Calculated properties

compound & case & theory & remark & result \\
\hline
α-cristobalite SiO2(101) with 4.9 single silanols per nm² & surface O atom (bonded to Si, and to Hf of the adsorbate; 0.3 Å below the adsorbate-free surface's top heavy atom) beside the adsorbed product of the step O-Hf(C5H5)(NMe2)2* + MeOH → O-Hf(C5H5)(NMe2)(OMe)* + HNMe2 (earlier: HfCp(NMe2)3 binds at O-H and loses NMe2 as HNMe2), coverage 0.61 per nm² & r2SCAN on r2SCAN+rVV10 geometries & the product may have lower forms & Bader atomic charge q(O) in the electronic ground state -1.48 e; Bader charge of O with the core hole (hole charge included) -0.84 e \\
m-HfO$_2$ & complex formed by a Hf-site vacancy and a F substitutional on O, charge state -3, at the O site coordinated by 3 Hf at 2.04–2.14 Å & r2SCAN & - & Bader atomic charge at a single O site (distance to defect centre: 3.1 Å) -1.30 e; Bader atomic charge at a single Hf site (distance to defect centre: 3.2 Å) 2.61 e; average Bader charge of 2 O atoms 3.3 Å from the defect center -1.36 e; Bader atomic charge at a single Hf site (distance to defect centre: 3.4 Å) 2.61 e; average Bader charge of 3 O atoms 3.5 Å from the defect center -1.29 e; Bader atomic charge at a single O site (distance to defect centre: 3.6 Å) -1.36 e \\